DFT results

LiGdS2O8 in P-4n2 by PBE+U => ΔH$_f$ -2.4 eV per atom
Li$_2$HfTeO$_6$ in No. 146 by DFT (PBEsol) => calculated smallest direct gap 3.397 eV
Y211 in No. 71 by DFT (PBEsol) (remark: doubtful) => DOS near E$_F$ (about ±0.2 eV) 0.134 states/eV per atom
Mg$_5$S$_3$Se$_2$ in No. 160 by DFT (PBEsol) => directionally averaged hole effective mass (harmonic mean) 0.712 m_0
zinc-blende AlP in F-43m by PBE+D3 (remark: without LO-TO splitting) => highest-frequency Γ mode without LO–TO splitting 436 cm⁻¹; vs experiment: zone-centre TO phonon 54.5 meV (zincblende)
CuPt-ordered InGaP$_2$ in No. 160, (0001) in-plane biaxial strain of +3%, no out-of-plane cell relaxation by PBE+D3(BJ) => directionally averaged hole effective mass (harmonic mean) 0.188 m_0, strain energy per atom 20.81 meV atom⁻¹, mean in-plane stress σ$_∥$ (positive = tensile) 4.505 GPa
RuCoAl2 in P4/mmm by SevenNet-l3i5 (machine-learned potential) => ΔH$_f$ -0.7 eV per atom
VTaO$_4$ in No. 109 by LAK => net magnetic moment μ 0.3 Bohr magnetons per atom